compound; system; method; remark; tensile stress at 18.75% strain [GPa]; tensile stress at 19.5% strain [GPa]; tensile stress at 21% strain [GPa]
B at an interstitial site in the Σ3(111)[1-10] symmetric tilt grain boundary of bcc Mo; 0.17 nm² of GB area per B atom, stretched perpendicular to the GB plane at 0 K, in-plane lattice parameters fixed, bicrystal of 30 sites, 4.5 Å minimum width, GBs 14 Å apart, strain measured from the undoped bicrystal length, tension taken as positive; GGA-PBEsol; not fully relaxed; 23.9; 21.8; 23.1